DFT results

Al3PAsSb [C2221], neutral Sb-on-P antisite, 24-atom cell
functional: r²SCAN
average nearest-neighbor outward relaxation at the defect site: 0.195 Å
maximum atomic displacement in the host lattice: 0.215 Å

MnRh₄CuGa₂ [P4/mmm, No. 123], neutral Ga vacancy (V_Ga) (site 1 of 2), 32-atom supercell
functional: r²SCAN
remark: not the ground state
average nearest-neighbor outward relaxation at the defect site: -0.037 Å
maximum atomic displacement in the host lattice: 0.037 Å

RbAuI4O12 [C2], neutral Au-on-I antisite (site 1 of 2), 36-atom cell
functional: r²SCAN
average nearest-neighbor outward relaxation at the defect site: -0.088 Å
maximum atomic displacement in the host lattice: 0.804 Å

LaScNi₂Ga₂ [P-3m1, No. 164], neutral Sc vacancy (V_Sc), 24-atom supercell
functional: r²SCAN
average nearest-neighbor outward relaxation at the defect site: -0.054 Å
maximum atomic displacement in the host lattice: 0.274 Å

AgAu₃Cu₂Sn₂ [Pm, No. 6], neutral Au-on-Cu antisite defect (Au_Cu) (next to 2 Ag, 3 Au, 2 Cu and 3 Sn), 32-atom supercell
functional: r²SCAN
average nearest-neighbor outward relaxation at the defect site: 0.084 Å
maximum atomic displacement in the host lattice: 0.223 Å

Y₂Ir₃GaSi₄ [P-4m2, No. 115], neutral Ga-on-Ir antisite defect (Ga_Ir) (5-fold site), 30-atom supercell
functional: r²SCAN
average nearest-neighbor outward relaxation at the defect site: 0.052 Å
maximum atomic displacement in the host lattice: 0.291 Å

Y3PtPd2Sn3 [P31m], neutral Pt-on-Pd antisite, 27-atom cell
functional: r²SCAN
average nearest-neighbor outward relaxation at the defect site: -0.009 Å
maximum atomic displacement in the host lattice: 0.024 Å

Zr₄GeSi [P4/mcc, No. 124], neutral Ge-on-Si antisite defect (Ge_Si), 24-atom supercell
functional: r²SCAN
average nearest-neighbor outward relaxation at the defect site: 0.019 Å
maximum atomic displacement in the host lattice: 0.036 Å

Ba5InAl5 [P-6m2], neutral Ba vacancy (5-fold site), 33-atom cell
functional: r²SCAN
average nearest-neighbor outward relaxation at the defect site: 0.155 Å
maximum atomic displacement in the host lattice: 0.484 Å

Sr₂Ca₃LaTe₆ [C2/m, No. 12], neutral Te vacancy (V_Te) (next to 3 Ca and 3 Sr), 36-atom supercell
functional: r²SCAN
average nearest-neighbor outward relaxation at the defect site: -0.052 Å
maximum atomic displacement in the host lattice: 0.074 Å

CaLa2Cu2Al7 [C2/m], neutral Cu-on-La antisite, 36-atom cell
functional: r²SCAN
average nearest-neighbor outward relaxation at the defect site: -0.036 Å
maximum atomic displacement in the host lattice: 0.227 Å

Hf₃ZrP₄ [P3m1, No. 156], neutral Hf-on-Zr antisite defect (Hf_Zr), 32-atom supercell
functional: r²SCAN
average nearest-neighbor outward relaxation at the defect site: -0.019 Å
maximum atomic displacement in the host lattice: 0.021 Å